{"formula": "α-cristobalite SiO2(101) with a single-silanol density of 4.9 nm⁻²", "case": "band of the Hf-O stretch of O bonded to Ge and Hf (mixed with the Ge-O stretch of O bonded to Ge and Hf; one mode per cell) at the reacting site after the step Ge-O-H* + HfCl4 → Ge-O-HfCl3* + HCl (earlier: GeCl4 binds at O-H and loses Cl as HCl, then H2O replaces the grafted group's Cl with OH, releasing HCl (three times)), 1.6 nm² cell", "xc": "DFT-PBEsol", "remark": "the product may have lower forms", "bond length averaged over the stretching bonds [Å]": 1.922}